reaction Al(CH3CH(CH2)CH3)2(Cp)* → Al(CH3CH(CH2)CH3)2* + (Cp)* on Al/Cu-terminated θ-CuAl2(101)
functional: harmonic transition-state theory on RPBE//rev-vdW-DF2
remark: only an estimate, as no saddle converged
log10 of the site-normalized backward rate constant in s⁻¹ at unit coverages, 300 °C: 6.7
log10 of the reactive sticking coefficient at 300 °C: -11.7

H loss from adsorbed SiH<sub>2</sub>I<sub>2</sub> to give SiHI<sub>2</sub>* and H* on the Co/Si termination of CoSi(100) after preadsorption of 3.4 CH<sub>2</sub>CHCH<sub>2</sub>/nm², 1.17 nm² surface supercell
functional: harmonic transition-state theory on rev-vdW-DF2
remark: this method missed its lab check on clean surfaces' barriers; the layer rearranges into a higher form than its reference, and a lower one may exist
log10 of the site-normalized backward rate constant in s⁻¹ at unit coverages, 300 °C: 11.6
log10 of the reactive sticking coefficient at 300 °C, neglecting site blocking by the layer: 0.0

SiH<sub>3</sub>Cl* → SiH<sub>3</sub>* + Cl* on the Ni-terminated (100) surface of δ-Ni<sub>2</sub>Si (b < a < c setting) with 2.9 PF<sub>3</sub>/nm² preadsorbed, 1.05 nm² surface supercell
functional: harmonic transition-state theory on r2SCAN+rVV10//rev-vdW-DF2
remark: the same calculation in rev-vdW-DF2 missed its lab check on clean surfaces' barriers; the layer rearranges into a higher form than its reference, and a lower one may exist; the barrier may be too high, as the path starts above the reactants' lowest state
log10 of the site-normalized backward rate constant in s⁻¹ at unit coverages, 300 °C: 2.7

reaction Ru(EtCp)2* → Ru(cyclo[C(CH2CH2)CHCHCHCH])(EtCp)* + H* on Al/Ru-terminated RuAl(110)
functional: harmonic transition-state theory on r2SCAN+rVV10//rev-vdW-DF2
remark: the same calculation in rev-vdW-DF2 missed its lab check on barriers; an adsorbate's ring lies on the surface, and has nearly left its metal; the slab's lower magnetic state isn't used
log10 of the site-normalized backward rate constant in s⁻¹ at unit coverages, 300 °C: -7.9

Mo(PF<sub>3</sub>)<sub>6</sub>* → Mo(PF<sub>3</sub>)<sub>5</sub>* + PF<sub>3</sub>* on Mo(110) precovered with 6.8 O atoms/nm², 1.75 nm² surface supercell
functional: harmonic transition-state theory on rev-vdW-DF2
remark: this method missed its lab check on clean surfaces' barriers; a bond is so stretched that an adsorbate may be little more than its pieces
log10 of the site-normalized backward rate constant in s⁻¹ at unit coverages, 300 °C: -5.3

RhCl(PF₃)₂* dissociation to Rh(PF₃)₂* + Cl* at the (100) surface of rhodium
functional: harmonic transition-state theory on RPBE//rev-vdW-DF2
remark: a ligand is bound by another atom than usual; it probably has a faster way to split
log10 of the site-normalized backward rate constant in s⁻¹ at unit coverages, 300 °C: 11.0

reaction Ir(MeCp)(cod)* + O* → Ir(cyclo[C(CH2)CHCHCHCH])(cod)* + OH* on Ir(100), cod: 1,5-cyclooctadiene
functional: harmonic transition-state theory on RPBE//rev-vdW-DF2
remark: an adsorbate's ring lies on the surface, and has nearly left its metal
log10 of the site-normalized backward rate constant in s⁻¹ at unit coverages, 300 °C: -7.6

*Mo(NH<sub>2</sub>)(HI)I<sub>3</sub> → *Mo(NH<sub>2</sub>)I<sub>3</sub> + *HI on β-Mo<sub>2</sub>N(001) (Mo/N-terminated)
functional: harmonic transition-state theory on RPBE//rev-vdW-DF2
remark: the program warned about an electronic state; close to its periodic image, so may depend on the cell's size; only an estimate, as no saddle converged
log10 of the site-normalized backward rate constant in s⁻¹ at unit coverages, 300 °C: 10.9

Al(CH<sub>3</sub>CH(CH<sub>2</sub>)CH<sub>3</sub>)3I* → Al(CH<sub>3</sub>CH(CH<sub>2</sub>)CH<sub>3</sub>)3* + I* step on η2-CuAl(001), Al/Cu-terminated, Miller indices for b < c < a
functional: harmonic transition-state theory on rev-vdW-DF2
remark: this method missed its lab check on barriers; a pose with a barely broken bond is lower
log10 of the site-normalized backward rate constant in s⁻¹ at unit coverages, 300 °C: 7.9

*SiH<sub>3</sub>SiH<sub>2</sub> decomposition to *SiH<sub>3</sub> + *SiH<sub>2</sub> over the Si-terminated (110) facet of Mo<sub>3</sub>Si already covered by 5.9 O adatoms per nm², 1.35 nm² surface supercell
functional: harmonic transition-state theory on r2SCAN+rVV10//rev-vdW-DF2
remark: the same calculation in rev-vdW-DF2 missed its lab check on clean surfaces' barriers; the layer rearranges into a higher form than its reference, and a lower one may exist
log10 of the site-normalized backward rate constant in s⁻¹ at unit coverages, 300 °C: 5.3

the reaction AlH2(acac)* → AlH2* + acac* on Al-terminated Ni2Al3(10-11), acac: acetylacetonate
functional: harmonic transition-state theory on optB88-vdW//rev-vdW-DF2
remark: the same calculation in rev-vdW-DF2 missed its lab check on barriers; the saddle has no imaginary mode on a rigid slab; the barrier may be far too high, as the path may not begin at the reactant's lowest pose
log10 of the site-normalized backward rate constant in s⁻¹ at unit coverages, 300 °C: 8.9
log10 of the reactive sticking coefficient at 300 °C: 0.0

the reaction cyclo[CH(SiH3)CHCHCHCH]* → (Cp)* + SiH3* on Ni/Si-terminated NiSi(010) (axes b < a < c)
functional: harmonic transition-state theory on optB88-vdW//rev-vdW-DF2
remark: the same calculation in rev-vdW-DF2 missed its lab check on barriers; a pose with a barely broken bond is lower
log10 of the site-normalized backward rate constant in s⁻¹ at unit coverages, 300 °C: 1.5